Calculated properties

ScMg6Ag (P4/mmm) | DFT-r2SCAN | wavelength (dip in reflectance): 420 nm | reflectance (dip in reflectance): 68 %
La<sub>6</sub>PSe<sub>2</sub>S<sub>3</sub> (C2/m) | r²SCAN+rVV10 | wavelength (dip in reflectance): 570 nm | reflectance (dip in reflectance): 10 %
Au2AlSn2 (Cmc21) | DFT-r2SCAN | wavelength (dip in reflectance): 390 nm | reflectance (dip in reflectance): 53 %
Y3Ir2PtSn3 (P-62m) | DFT-r2SCAN | wavelength (dip in reflectance): 490 nm | reflectance (dip in reflectance): 45 %
Y-Au-Zn-Ga compound Y<sub>2</sub>Au<sub>3</sub>Zn<sub>4</sub>Ga (P-4m2) | DFT-r2SCAN | wavelength (dip in reflectance): 420 nm | reflectance (dip in reflectance): 40 %
Ca-Zn-In-Al compound Ca<sub>2</sub>Zn<sub>4</sub>In<sub>3</sub>Al (P-4m2) | DFT-r2SCAN | wavelength (dip in reflectance): 480 nm | reflectance (dip in reflectance): 54 %
scandium ruthenium telluride (Sc<sub>6</sub>RuTe<sub>2</sub>) (P-62m) | DFT-r2SCAN | wavelength (dip in reflectance): 530 nm | reflectance (dip in reflectance): 38 %
Y3RuIn3Ge2 (P-62m) | DFT-r2SCAN | wavelength (dip in reflectance): 570 nm | reflectance (dip in reflectance): 45 %